When Lu6CoV5O24 in #82 is calculated with r²SCAN+U, the shear modulus is 66 GPa and the Young's modulus is 174 GPa.

When LiSc3Zn4 in #229 is calculated with r2SCAN, the computed band gap is 0.00 eV.

When Al2C in P63/mmc is calculated with HSE06, the computed least direct gap is 1.16 eV.

We ran TASK on La3GaSe6 in #36 and found that its computed band gap is 2.78 eV.

We ran HSEsol on Na2PaTaO6 in P21/c and found that its net magnetic moment is 0.00 μB/atom.

When the (0001) surface of NaMgAlB26C6N20 in P3 is calculated with r2SCAN, the surface energy is 0.12 J/m2.

We ran r2SCAN on the BeGa2O4 (13-41) surface in #148 and found that its surface energy is 1.47 J/m2.

We ran r2SCAN on ZrHgCd in Pnma and found that its energy above competing phases is 24 meV/atom and its states at Fermi level is 0.54 per eV per atom.

When La3Zn3As3N2 in #59 is calculated with HSE06, the computed least direct gap is 0.58 eV.

When Sc8C4N in #166 is calculated with r2SCAN, the net magnetic moment is 0.08 μB/atom.

When the (101) surface of ScCoGe in Pnma is calculated with r2SCAN (remark: on (101), nearest to Co), the energy of CH4's fragments side by side in r2SCAN is -0.45 eV.

We ran r²SCAN+U on Sr8Ti7O20(O2)2 in #14 and found that its net magnetic moment is 0.00 μB/atom.

We ran HSE06 on zinc-blende AlSb and found that its computed least direct gap is 2.24 eV and its computed band gap with spin-orbit coupling is 1.55 eV. Measurements on it find a smallest direct gap of 2.15 eV and a band gap of 1.6 eV (sphalerite, 298 K).

When SrAu2F8 in #82 is calculated with r²SCAN+rVV10, the volume is 14.6 Å³/atom.

When Ca3MgSnTe5 in R3m is calculated with r2SCAN, the density is 4.78 g/cm³, the energy above competing phases is 35 meV/atom and the cohesive energy is 3.64 eV/atom.

When Ba2PbB6O12 in #148 is calculated with r2SCAN, the formation energy is -2.68 eV/atom.

When Li3MgNbO5 in P-1 is calculated with r2SCAN, the volume is 9.2 Å³/atom.

When As(Se) in Be4Se3S in #186 is calculated with the study of a defect (r²SCAN, along one configuration coordinate), the room-temperature width of the acceptor's emission band is 0.42 eV and the defect's Huang-Rhys factor is 7.2.

When the Sr2Pt8As (010) surface in #38 is calculated with r2SCAN, the surface energy is 1.33 J/m2.

We ran r2SCAN on the beta-Mn-type Mo3Al2C (221) surface and found that its surface energy is 2.27 J/m2.

We ran r2SCAN on Cu2CdO4 in I41/a and found that its density is 6.75 g/cm³, its energy above competing phases is -65 meV/atom and its cohesive energy is 3.76 eV/atom.

We ran G0W0@r²SCAN on Li2(NH3)2Te in #12 (atoms: as cut) and found that its computed band gap by G0W0 is 4.30 eV.

We ran r2SCAN on Ag20Bi2RhThF32 in #121 and found that its formation energy is -1.64 eV/atom.

When Zr7Sn2C6 in #164 is calculated with r2SCAN, the density is 6.90 g/cm³, the energy above competing phases is 41 meV/atom, the cohesive energy is 7.01 eV/atom and the states at Fermi level is 0.23 per eV per atom.